formula  symmetry  case  method  remark  result
gas-phase dissociation cyclohexanone → C6H9O (SMILES O=C1[CH]CCCC1) + H  -  -  ωB97M-V//ωB97X-D3(BJ)  not checked against measurements  BDE at 0 K 3.83 eV
gas-phase dissociative electron attachment e⁻ + BH2(OSiMe3) → BH2⁻ + OSiMe3  -  -  PBE0-D3(BJ)//ωB97X-D3(BJ)  not checked against measurements; a ground state's spin is unsure  thermochemical threshold at 0 K 5.96 eV
germanium  Fd3̄m  constant hydrostatic P = 4 GPa, tension ∥ [111], other σ_ij relaxed, σ and ε referenced to the state under P alone  PBEsol  not checked against measurements  ideal tensile strength σ_ideal at the first Cauchy stress maximum 16.9 GPa; engineering strain at the peak of the tensile stress–strain curve 20 %
interstitial H inside the layer in free-standing monolayer 1T-ZrS2  -  -  r²SCAN+rVV10  depends on the cell's size; the same atoms are lower as another defect; not checked against measurements  formation enthalpy of the neutral defect with respect to H₂(g) 1.65 eV
Br adatom on free-standing monolayer h-BN  -  -  HSE06  not checked against measurements  binding energy of the free neutral atom to the sheet (positive if bound) 0.21 eV
reaction Ti(N(CH3)2)3(Cp)* → Ti(CH3NCH2)(N(CH3)2)2(Cp)* + H* on Al-terminated Al3Ti(110)  -  -  optB88-vdW//rev-vdW-DF2  this method puts whole depositions too far uphill  energy change of the surface reaction, each species adsorbed on its own 0.36 eV
an adlayer of atomic P on Si-terminated IrSi(011) (axes b < a < c)  -  1.57 nm² cell  rev-vdW-DF2  not checked against measurements; the surface itself rearranges; lies above a mixture of thinner and denser layers in rev-vdW-DF2  integral formation energy per adsorbate at 11.4 nm⁻², PH₃(g)/H₂(g) references -0.80 eV
complexation reaction [MoO₂(OH)₂(H₂O)] + C₃H₆O₃ ⇌ [MoO₂(C₃H₅O₃)(OH)(H₂O)] + H₂O in aqueous medium  -  ligand, in any protonation state: L-lactate  PBE0-D3(BJ)/SMD//B3LYP-D4 with 12 explicit outer waters  not checked against measurements, and ωB97M-V/SMD's mean absolute error on binding constants is 1.8 log units  log K at 25 °C 4.9
Si_Cu in the outermost atomic layer of Cu(100)  -  -  RPBE on rescaled rev-vdW-DF2 geometries  the same calculation in rev-vdW-DF2 missed its lab check on pure metals  formation energy of substitutional Si on the Cu site (referenced to the elemental solids) -0.33 eV; energy of the impurity at this site relative to the same kind of site 5.4 Å deep (negative means more stable here) -0.08 eV
monoclinic (P21/c) ZrO2 with Sr on 6.25% of the cation sites and compensating vacancies on 3.12% of the O sites  -  clamped to the polar phase's (001) plane at -2% biaxial strain, in its own lowest orientation, one quasi-random Zr30Sr2O62 cell  LDA  not checked against measurements  smallest of the three pseudocubic lattice parameters 4.921 Å; intermediate pseudo-cubic cell parameter 5.129 Å; largest of the three pseudocubic cell lengths 5.361 Å
heavily doped InGaZnO₄ (R3m) in which 1.4×10²¹ titanium atoms per cm³ replace 11.1% of the indium atoms  -  Ga and Zn on separate crystal planes, periodically arranged neutral dopants, cell fixed to the undoped r2SCAN one, spin-orbit interaction omitted  TASK on r²SCAN geometries  not checked against measurements; dopant states pin the Fermi level, so the carrier count is an estimate  conduction electron group velocity as a fraction of the undoped band's at the filling level for one electron per dopant atom, corrected for folding by the dopant superlattice 0.90; fraction of spectral weight remaining in the unfolded conduction band at the one-electron-per-dopant filling level 87 %; Ti character of the conduction band at the Fermi level corresponding to one electron per dopant 7.8 %; projected weight of the undoped conduction band on the atom to be replaced, at the level one electron per dopant would reach 2.8 %
N_O in amorphous In-Ga oxide (In:Ga = 1:1)  -  at an O site with original Ga–O bond lengths of 1.85, 1.88 and 2.04 Å, E_F at the CBM, referenced to ½N₂ and ½O₂  HISS  a learned potential made the glass; not checked against measurements, and a related check on crystals missed; a single hole may be bound too weakly; one site in one model  charged-state formation energy (q = 0) 4.72 eV
atomic nitrogen on the bare Ta(110) surface  -  areal density of adsorbates: 0.81 nm⁻²  RPBE  the same calculation in r2SCAN+rVV10 missed its lab check  adsorption energy, negative when adsorption is favourable -7.75 eV; adsorption energy E_ads, with ½ E(N₂) as the adsorbate reference -2.68 eV
clean platinum (111) surface  -  HfCl4 adsorbed on a full inhibitor layer of bis(dimethylamino)dimethylsilane (bound by SiMe2(NMe2)2 → SiC6H17N2* + ½ H2; 1.2 per nm²), in-plane cell area 1.67 nm²  r²SCAN+rVV10  not checked against measurements  molecular adsorption energy, E(surface + molecule) − E(surface) − E(molecule) -2.83 eV
CH₃C(C)CH₃* → CH₃C(C)CH₂* + H* on Ru(101̄5)  -  -  rev-vdW-DF2  -  d(C–H) at the transition state for the bond being cleaved 1.39 Å; magnitude of the imaginary frequency at the transition state in the rigid-slab approximation 694 1/cm; net adsorbate charge at the transition state from Bader analysis -0.63 e; zero-point energy correction to the forward activation energy -0.08 eV
gas-phase dissociative ionization e⁻ + Hf(NEtMe) → Hf⁺ + NEtMe + 2 e⁻  -  -  CCSD(T)//ωB97X-D3(BJ)  not checked against measurements; an atom's spin-orbit lowering may be too small  thermochemical threshold at 0 K 10.42 eV
rutile tin dioxide  P4₂/mnm  Nb substituting for Sn (Nb_Sn), charge state +1  PBEsol  -  smallest eigenvalue of the on-site force-constant matrix of Nb 17.3 eV/Å²; Nb self-force constant in the principal direction of intermediate stiffness 22.7 eV/Å²; on-site spring constant k_max of niobium in the direction of greatest stiffness 30.6 eV/Å²
the reaction Ta(N(CH3)2)(NH)* → Ta(NH)* + N(CH3)2* on N-terminated ε-TaN(10-11)  -  -  RPBE//rev-vdW-DF2  -  intrinsic activation energy of the surface step, from the adsorbed reactant 0.79 eV
wurtzite-structure AlN containing 8.33 at.% calcium and 8.33 at.% silicon relative to total cations  -  (0001) film, 0% epitaxial strain, one Al₄₀Ca₄Si₄N₄₈ SQS supercell  PBEsol  not checked against measurements  ε_⊥(0) relative to c at fixed strain 8.93; static dielectric constant along c at fixed strain 10.65
single gas-phase pair of neutral Mn and Ir atoms  -  lowest electronic state found, relative to the separated-atom limit  scalar-relativistic LDA  not checked against measurements  E_int at R = 0.3 Å 10545.6 eV; E_int at R = 0.35 Å 6994.4 eV; E_int at R = 0.4 Å 4738.5 eV; E_int at R = 0.45 Å 3309.3 eV; E_int at R = 0.5 Å 2376.8 eV; E_int at R = 0.6 Å 1287.2 eV
one H substituting for O in amorphous In-Ga-Zn oxide (In:Ga:Zn = 5:1:6)  -  average over sites  HISS  a learned potential made the glass; not checked against measurements; leaves out sites that trap nothing, so probably too deep for the whole film; some of its traps are shallow in r2SCAN, and may ionise in a larger cell  E_c − ε(-/+) -0.77 eV; (+1/-1) charge transition level below the conduction band minimum, after any downhill hop in each charge state -0.88 eV
pseudomorphic Ta/Mo(110)  -  -  r²SCAN+rVV10  -  equibiaxial mismatch strain ε_xx = ε_yy relative to the film's own bcc (110) (tensile > 0) -4.6 %
an adlayer of SiF on Ru/Si-terminated CsCl-type RuSi(110)  -  0.97 nm² cell  optB88-vdW//rev-vdW-DF2  not checked against measurements; lies above a mixture of thinner and denser layers in rev-vdW-DF2  integral formation energy per adsorbate at 6.2 nm⁻² coverage, vs. HF(g), SiH₄(g) and H₂(g) -1.63 eV
Ir–acac bond cleavage in Ir(acac)2 adsorbed on Ir(111) yielding surface-bound Ir(acac) and acac fragments  -  acac: acetylacetonate  harmonic transition-state theory on optB88-vdW//rev-vdW-DF2  the same calculation in rev-vdW-DF2 missed its lab check on barriers; the barrier may be too low, as DFT didn't follow the whole path; DFT didn't follow the whole path; the saddle is mainly another motion than the bond's breaking  log10 of the rate constant of the forward reaction in s⁻¹ at 200 °C 5.3; log10 of the rate constant of the forward reaction in s⁻¹ at 300 °C 7.1; log10 of the rate constant of the forward reaction in s⁻¹ at 400 °C 8.3; log10 k_b (s⁻¹ per site, unit coverages) at 300 °C 6.6
clean α-Al₂O₃(0001)  -  surface Al atom (bonded to 3 O, and to N of the adsorbate; 0.3 Å above the adsorbate-free surface's top heavy atom) beside intact adsorbed NMe3, adsorbed at an areal density of 0.73/nm²  r²SCAN ΔSCF on r²SCAN+rVV10 geometries  -  Al 2p3/2 BE shift from the substrate signal -0.58 eV; Al 2p3/2 initial-state shift vs. the substrate line -0.87 eV; final-state component of the Al 2p3/2 CLS (referenced to the substrate line) 0.29 eV
dissociative (e,2e) ionization of gas-phase Rh(CO)(PF₃) to PF₃⁺ and neutral Rh(CO)  -  -  CCSD(T)//ωB97X-D3(BJ)  not checked against measurements; some of this molecule's thresholds have a large triples correction  thermochemical threshold at 0 K 12.91 eV
β-Si₃N₄(0001) slab carrying 6.0 OH and 6.0 NH surface groups per nm²  -  reaction O-H* + Mo(C6H6)2 → O-Mo(C6H6)(C6H6·H)*, 1.50 nm² slab cell, gas phase at 10 Pa  transition-state theory on ωB97M-V//r²SCAN+rVV10  r2SCAN+rVV10 missed its lab check on sticking probabilities; a lower path may exist; the slab has a lower form  Arrhenius activation energy for reaction from the adsorbed state (250 °C) 1.70 eV; log10 of the first-order rate constant for reaction of the adsorbed species, in s⁻¹, at 250 °C -3.8; log10 k_r (reverse reaction, k_r in s⁻¹) at 250 °C 2.3
the aqueous oxidation of the Ge-Si bond of Ge(SiH3)(OH)2-SiH3 (a cluster model of SiGe) by H2O2 with HF  -  3 further explicit waters, etchant at 1 mol/L, its parts already together, multistep oxidation  B3LYP-D4/C-PCM  this method missed its lab check; ωB97M-V's barriers for Ge and SiGe are far above those from measured etch rates  Gibbs free energy increase at 25 °C between the two points that define the ωB97M-V barrier 61.4 kJ/mol
trimethylaluminium on clean TiN(100)  -  molecular adsorption, coverage 0.86 nm⁻²  vdW-DF2  the same calculation in r2SCAN+rVV10 missed its lab check; counts from the monomer, though the vapour can be largely dimers  adsorption energy, negative when adsorption is favourable -1.31 eV
aqueous [SiO(H2SiO4)(H3SiO4)(OH)]²⁻  -  tetrahedral, singlet, ligand bound by 2 O, protonated at O ×5; ligand, in any protonation state: silicate  ωB97M-V/SMD//B3LYP-D4 with no outer waters  -  E(HOMO) -9.834 eV; E(LUMO) (may correspond to a diffuse state) 0.678 eV; solvation free energy (continuum model) -840.4 kJ/mol; total dipole moment (COM origin) 4.70 D
the gas-phase ligand exchange NbI5 + Al(CH3)3 → Nb(CH3)I4 + Al(CH3)2I  -  -  ωB97M-V//ωB97X-D3(BJ)  not checked against measurements  heat of reaction ΔH at 298 K -44.1 kJ/mol; reaction Gibbs free energy (T = 100 °C, p = 1 bar) -49.6 kJ/mol; reaction Gibbs free energy (T = 200 °C, p = 1 bar) -51.5 kJ/mol; reaction Gibbs free energy (T = 300 °C, p = 1 bar) -53.4 kJ/mol; reaction Gibbs free energy (T = 400 °C, p = 1 bar) -55.5 kJ/mol
amorphous form of InGaZnO₄  -  Ga atom (neighbours O at 1.78, 1.85 and 1.87 Å; H at 1.63 Å; nearest metal Zn at 2.87 Å; 1.63 Å from the defect) at an O vacancy holding one H (charge +1; as H on metal; the missing O was bonded to 2 In, 1 Ga and 1 Zn; nearest metals Ga at 1.7 Å, In at 2.4 Å, Zn at 2.6 Å, In at 2.8 Å and Zn at 3.2 Å)  r²SCAN ΔSCF  not checked against measurements; a learned potential made the glass; without the cell's charged background, about 0.2 eV higher per unit of positive charge  Ga 2p core-level shift (CLS) from the mean Ga binding energy in the pristine film 0.16 eV